compound	space group	system	method	result
PtPdV$_{6}$Si$_{4}$	Pm, monoclinic	cell parameters taken from PtPdNi$_{6}$Si$_{4}$	HSE06 hybrid DFT	D(E) averaged from about 0.4 eV below to about 0.4 eV above E$_{F}$ 0.354 states/eV per atom
Cr4ZrSe8	P-3m1	spins ferromagnetic	r2SCAN-L	D(E) averaged from about 0.4 eV below to about 0.4 eV above E$_{F}$ 0.345 states/eV per atom; spin polarization near the Fermi level 57.13 %; maximum site-projected spin moment 2.883 μ_B